DFT results

When the (10-10) surface of TiSiC2 (P63mc) (11.2 Å film) is calculated with PBE (remark: doubtful: it includes the strain energy of another functional's geometry), the specific surface energy is 1.89 J/m2.
When a rhombohedral CoFeSi$_{4}$(11$\bar{2}$0) slab (No. 166) (7.6 Å slab) is calculated with MACE-MPA-0 (machine-learned potential), the specific surface energy is 1.54 J/m2.
We ran PW91 on the (001) surface of monoclinic HfO2 (P21/c) (5.2 Å film) (remark: doubtful: it includes the strain energy of another functional's geometry) and found that its specific surface energy is 1.25 J/m2.
When the (11-20) surface of Zn2SSe (P3m1) (3.9 Å film) is calculated with PET-OMAD-S (machine-learned potential), the specific surface energy is 0.34 J/m2.
We ran revPBE on a tetragonal CoTiZrSi$_{2}$(100) slab (No. 119) (5.6 Å slab) (remark: doubtful: it includes the strain energy of another functional's geometry) and found that its specific surface energy is 1.78 J/m2.
We ran revPBE+D3(BJ) on the (11-20) surface of Ca3SSe2 (P-6m2) (8.2 Å film) (remark: doubtful: it includes the strain energy of another functional's geometry) and found that its specific surface energy is 1.03 J/m2.
When a CoPtO$_{2}$ delafossite(11$\bar{2}$0) slab (4.2 Å slab) is calculated with PBEsol, the specific surface energy is 1.83 J/m2.
When a NiAs-type CrTe(10$\bar{1}$0) slab (No. 194) (14.0 Å slab) is calculated with CHGNet 0.3.0 (machine-learned potential), the specific surface energy is 0.15 J/m2.